Calculated properties

At the GGA-PBEsol level, Sc2In2AlGaN6 (space group No. 6) shows a calculated E_gap of 1.53 eV. At the GGA-PBE level, the (100) surface of CoMnAs2 (space group Pmn21) (6.9 Å film) shows a mean density of states in a window of roughly ±0.2 eV centred on E_F of 0.601 states/eV per atom, a spin polarization near E_F of -1.13 % and a largest atomic spin magnetic moment of 3.160 μ_B. According to RPBE, the (11-20) surface plane of PbCdSe2 (space group No. 166) (8.3 Å thick film) has a calculated E_gap of 1.13 eV. At the DFT-LDA level, the (001) surface plane of LiTiO2 (space group No. 141) (4.2 Å thick film) (remark: doubtful) shows a vacuum work function of 2.70 eV.